Computed values

* orthorhombic calcium niobium oxide (CaNb$_{2}$O$_{4}$) (Pnnm): DFT (r2SCAN) calculated smallest valence-to-conduction band separation at the same k-point 1.44 eV
* hexagonal Tl$_{3}$PO$_{4}$ (P6$_{3}$): DFT (PBE) average volume per atom 22.6 Å³ per atom